cubic Y2O3 (#206), V_Y center, 6-fold O-coordinated Y site, mean distance 2.28 Å, total magnetic moment 2 μB for q = +1 and 1 μB for q = 0 by HSE06 hybrid DFT (remark: from an extrapolated curve; such barriers missed their lab check, and real ones can be far lower) => classical electron capture barrier at charge +1 from the configuration coordinate diagram 2.45 eV